Computed values

## tetragonal germanium(IV) oxide, point defect $\mathrm{P_{O}}$
r2SCAN with HSE06 band edges results
remark: an unsure finite-size correction; the host's gap may be too narrow; this method missed its lab check
transition level ε(7+/5+) measured from the VBM: 0.78 eV
transition level ε(7+/5+) measured down from the CBM: 2.97 eV

## zinc-blende cadmium(II) telluride, point defect $\mathrm{Zr_{Cd}}$
DD-RSH-CAM results
remark: spin-orbit coupling matters here, and is left out; less sure for a partly filled d or f shell
transition level ε(2+/+) measured from the VBM: 0.95 eV
transition level ε(2+/+) measured down from the CBM: 1.01 eV
transition level ε(+/0) measured from the VBM: 1.66 eV
transition level ε(+/0) measured down from the CBM: 0.31 eV

## ordered Ga$_{0.25}$Al$_{0.75}$P (space group P-43m), point defect $\mathrm{Ru_{Ga}}$, alloy with ordered site occupancies
HSE06 hybrid DFT results
remark: less sure for a partly filled d or f shell; a charge may not be stable
transition level ε(-/2-) measured from the VBM: 2.17 eV
transition level ε(-/2-) measured down from the CBM: 0.13 eV

## 4H-carborundum, $\mathrm{Ti_{Si}}$-$\mathrm{S_{C}}$ associate, ground-state configuration in each charge state
HSE06 hybrid DFT results
remark: not checked against measurements
transition level ε(+/0) measured from the VBM: 2.72 eV
pressure coefficient of ε(+1/0) − E$_V$: 5 meV/GPa
∂(E$_{CBM}$ − ε(+1/0))/∂P: -3 meV/GPa